First-principles data

* reaction FeOCl$_2$(g) + e⁻ → FeCl$_2$⁻(g) + O(g): PBE0-D3(BJ)//ωB97X-D3(BJ) (remark: not checked against measurements) thermochemical threshold energy at 0 K 0.21 eV
* gas-phase reaction Hf(NH2)4 → Hf(NH2)3 + NH2: a collision-limit estimate on ωB97M-V//PBE0-D3(BJ) (remark: not checked against measurements) log10 of an upper bound on the high-pressure rate constant in s⁻¹ (200 °C) -31.0, log10 of an upper bound on the high-pressure rate constant in s⁻¹ (300 °C) -22.5, log10 of an upper bound on the high-pressure rate constant in s⁻¹ (400 °C) -16.6
* gaseous CF2Br2, name: dibromodifluoromethane: CCSD(T)//ωB97X-D3(BJ) (remark: not checked against measurements) adiabatic electron affinity 1.13 eV, anion vertical detachment energy 2.77 eV
* amorphous InGaZnO4 with 6.9 OH per nm², surface Ga atom (bonded to 4 O, and to O of the adsorbate; 2.4 Å below the adsorbate-free surface's top heavy atom) beside intact adsorbed acetic acid, coverage 0.86 per nm²: r2SCAN+rVV10 (remark: one small patch, and a learned potential made the glass; the surface is metastable, as it has a lower form) shortest bond length Ga-O 1.85 Å, longest bond length Ga-O 1.95 Å, bond length Ga-O (to the adsorbate) 2.17 Å
* amorphous 10:1:1 indium-gallium-zinc oxide, O atom (neighbours Ga at 2.05 Å (which has 6 O), In at 2.13 Å (6 O), In at 2.15 Å (5 O), In at 2.19 Å (6 O)), defect-free, quenched sample 3, 1 eV broadening, energy scale calibrated to ZnO's measured peak: r2SCAN with a full core hole (remark: such values missed their lab check; a learned potential made the glass) onset of the O K-edge absorption (where the cross-section reaches 0.25 Mb) 531.94 eV, centroid of the O K-edge absorption (over 528 to 548 eV) 538.54 eV, peak energy of the O K-edge absorption (1st of 3 peaks) 533.4 eV, peak energy of the O K-edge absorption (2nd of 3 peaks) 535.7 eV, peak energy of the O K-edge absorption (3rd of 3 peaks) 539.4 eV
* Zr5Ni4Al (P4/m), r2SCAN structure: LAK + Boltzmann transport with a constant relaxation time (remark: the same calculation in r2SCAN missed its lab check on Hall coefficients for a constant mean free path) ordinary weak-field Hall coefficient at 295 K (negative if electron-like) (field along a) 2.42 ×10⁻¹⁰ m³/C, ordinary weak-field Hall coefficient at 295 K (negative if electron-like) (field along c) 2.99 ×10⁻¹⁰ m³/C, ordinary weak-field Hall coefficient at 295 K (negative if electron-like) (averaged over directions) 2.61 ×10⁻¹⁰ m³/C
* C-type Dy$_2$O$_3$, Cl$_{\mathrm{i}}$ center: DD-RSH-CAM (remark: the guest may have taken a host atom's site) distance from the Cl atom to its nearest neighbour, Dy (charge 0) 2.45 Å, distance from the Cl atom to its nearest neighbour, Dy (charge -1) 2.44 Å
* the reaction Mo(C2H5)I3* + H* → MoI3* + C2H6* on Mo(110): harmonic transition-state theory on r2SCAN+rVV10//rev-vdW-DF2 (remark: the same calculation in rev-vdW-DF2 missed its lab check on barriers; further bonds break past the saddle) log10 of the forward rate constant in s⁻¹ (200 °C, per site at unit coverages) 2.9, log10 of the forward rate constant in s⁻¹ (300 °C, per site at unit coverages) 4.7, log10 of the forward rate constant in s⁻¹ (400 °C, per site at unit coverages) 5.9
* SiH3I adsorbed on Si-terminated C54-TiSi2(111): rev-vdW-DF2 (remark: a pose with a barely broken bond is lower; some starts fell apart, so it may be short-lived) Si-H bond length within the adsorbate 1.49 Å, Si-I bond length within the adsorbate 2.47 Å
* amorphous 5:1:6 indium-gallium-zinc oxide, O atom (bonded to 2 In and 1 Zn; 3.11 Å from the defect) at an O vacancy (charge +2; the missing O was bonded to 4 In; nearest metals In at 1.7 Å, In at 2.1 Å, In at 2.3 Å, In at 2.5 Å and Zn at 3.2 Å): LAK on r2SCAN geometries (remark: such values missed their lab check; a learned potential made the glass; includes a lasting rearrangement of the glass) quadrupole coupling C_Q of ¹⁷O 2.69 MHz
* MoOCl$_4$/α-Al$_2$O$_3$(0001) adsorption system, fluorinated surface with 15.3 bridging fluorine atoms/nm², coverage 0.73 per nm², intact: r2SCAN+rVV10 (remark: not checked against measurements) adsorption energy (negative if bound) -0.46 eV
* reaction C2H2* → 2 CH* on Mo/Si-terminated tetragonal MoSi2(110): harmonic transition-state theory on rev-vdW-DF2 (remark: this method missed its lab check on barriers) log10 of the forward rate constant in s⁻¹ (200 °C) -3.4, log10 of the forward rate constant in s⁻¹ (300 °C) -0.4, log10 of the forward rate constant in s⁻¹ (400 °C) 1.6, log10 of the backward rate constant in s⁻¹ (300 °C, per site at unit coverages) -8.0, log10 of the reaction probability per collision from the gas (300 °C) 0.0